Computed values

At the r2SCAN+rVV10 level, amorphous Hf–Ti–Al–O (25.5 at.% Hf, 6.4 at.% Ti, 1.7 at.% Al and 66.4 at.% O) (remark: a learned potential made the glass) shows a volumetric mass density of 8.291 g/cm³, an elastic modulus of 148 GPa, an average cation CN of 6.18, a mean bond distance of 2.066 Å and a formation energy per atom (E_form) of -3.63 eV atom⁻¹.